Computed values

Within r2SCAN+U, a (001)-oriented surface of CsFeBP<sub>3</sub>O<sub>11</sub> in Pnma, No. 62 (top layer 2 O, then O) is found to have an outer atoms move out from slab middle (O) of -0.22 Å.
The (11-20) surface of wurtsalt ZnZrN2 in P3m1 (ending in ZnZrN2 over ZnZrN2) was studied in DFT-r2SCAN, where its outer atoms move out from slab middle (Zn) equals 0.14 Å and its outer atoms move out from slab middle (Zr) equals -0.18 Å.
A (101)-oriented surface of ScPd<sub>2</sub>In<sub>4</sub> in P4/mmm, No. 123 (top layer a half-occupied layer of Sc, then In) was studied in DFT-r2SCAN, where its outer atoms move out from slab middle (Sc) equals -0.41 Å.
A (10-10)-oriented surface of Hf<sub>6</sub>CoGa<sub>2</sub> in P-62m, No. 189 (top layer Hf, then Ga) was studied in DFT-r2SCAN, where its outer atoms move out from slab middle (Hf) equals -0.09 Å.
A (010)-oriented surface of BaBiO<sub>2</sub>Cl in Cmcm, No. 63 (top layer Cl, then Ba) was studied in DFT-r2SCAN, where its outer atoms move out from slab middle (Cl) equals -0.40 Å.
Within DFT-r2SCAN, a (110)-oriented surface of Cs<sub>2</sub>B<sub>12</sub>H<sub>12</sub> in Fm-3, No. 202 (top layer H, then 2 H, B and B<sub>2</sub>H<sub>2</sub>) is found to have an outer atoms move out from slab middle (H) of -0.08 Å.
Within r2SCAN+rVV10, the (10-11) surface of Bi10Te3 in R-3m (ending in Te over Bi and Bi) is found to have an outer atoms move out from slab middle (Te) of -0.24 Å.
Within r2SCAN+rVV10, the (10-10) surface of La2Al2I in P63/mmc (ending in Al2I over 4 La) is found to have an outer atoms move out from slab middle (Al) of 0.05 Å and an outer atoms move out from slab middle (I) of -0.09 Å.
Within r2SCAN+rVV10, the (001) surface of In3SbTe2 in Immm (ending in half a plane of InSb over In) is found to have an outer atoms move out from slab middle (In) of -0.25 Å and an outer atoms move out from slab middle (Sb) of 0.07 Å.
Within r2SCAN+rVV10, a (1-10)-oriented surface of C<sub>7</sub>H<sub>12</sub>Li<sub>2</sub>O<sub>11</sub>S in P-1, No. 2 (top layer Li, then O and H) is found to have an outer atoms move out from slab middle (Li) of -0.42 Å.
Within DFT-r2SCAN, a (001)-oriented surface of Zr<sub>2</sub>NbPd in P4/mmm, No. 123 (top layer a half-occupied layer of Pd, then Zr) is found to have an outer atoms move out from slab middle (Pd) of -0.25 Å.
A (001)-oriented surface of Cd<sub>2</sub>Sn<sub>2</sub>As<sub>3</sub>P in C2, No. 5 (top layer a half-occupied layer of As, then Cd) was studied in r2SCAN+rVV10, where its outer atoms move out from slab middle (As) equals -0.28 Å.